Calculated properties

Calculations on a neutral zirconium-on-tin antisite (Zr_Sn) in hafnium zirconium tin selenide Hf2ZrSn2Se10 (P-3m1) (45-atom cell, chemical potentials of the pure elements) with PET-OMat-S+D3(BJ) (machine-learned potential) yield an E_f of -2.32 eV.

Calculations on a neutral vacant vanadium site (Va_V) (site 3 of 5) in V12AuGa3 intermetallic (Pmmm) (32-atom supercell) with HSE06 yield a density of electronic states g(E) within roughly 0.4 eV on either side of the Fermi level of 0.848 states/eV per atom.